{"formula": "CsRbZrTe3", "sg": "Pbcm, #57", "xc": "DFT-r2SCAN", "V/N [Å3/atom]": 44.3}
{"formula": "KC4", "sg": "Immm", "xc": "r²SCAN+rVV10, Reuss's bound at 300 K", "bulk modulus in the Reuss approximation at T = 300 K from the r2SCAN meta-GGA [GPa]": 16.1}
{"formula": "Cs2BiVO6", "sg": "P21/m, #11", "xc": "DFT-HSE06", "calculated bandgap [eV]": 3.21}
{"formula": "ZrSn3O8", "sg": "P2/m", "xc": "DFT-r2SCAN", "electronic contribution to the dielectric constant from r2SCAN": 4.21}
{"formula": "Sn3Ge", "sg": "I-42d, #122", "case": "temperature: 300, bands: hse06", "xc": "Boltzmann transport with scattering in proportion to the density of states (r²SCAN's bands fitted to HSE06's, with spin-orbit coupling)", "thermoelectric power of the undoped compound at 300 K, with relaxation time inversely proportional to the density of states [μV/K]": -104}
{"formula": "Ba2WO5", "sg": "P4mm", "case": "(100) surface", "xc": "DFT-r2SCAN", "remark": "may be polar", "surface energy [J m⁻²]": 1.63}
{"formula": "Sc2SiS (100) surface", "sg": "I41/amd, #141", "xc": "DFT-r2SCAN", "WF [eV]": 4.08}
{"formula": "Zn4Al2Te5", "sg": "I41/amd, #141", "xc": "DFT-HSE06", "calculated bandgap [eV]": 0.36}